Q: What does DD-PBE0 on HSE06 geometries give for a defect pair of Cd substituting for Ga and Mn substituting for Ga (Cd_Ga–Mn_Ga) in GaN (charge -1, spin 2, about Cs symmetry, nucleus: Ga with 4 N at 1.92 to 1.96 Å, 3.2 Å from the atom with the most spin, mean of 2 alike) (remark: the isotropic part lacks core polarization)?
A: The isotropic ⁶⁹Ga hyperfine coupling a is 13.7 MHz and the axial ⁶⁹Ga hyperfine coupling b (A∥ = a + 2b) is 0.93 MHz.